Calculated properties

Compound & Symmetry & Functional & Wavelength (dip in reflectance) [nm] & Reflectance (dip in reflectance) [%] \\
\hline
cubic CrGaRhTi & F$\bar{4}$3m & r2SCAN meta-GGA & 470 & 50 \\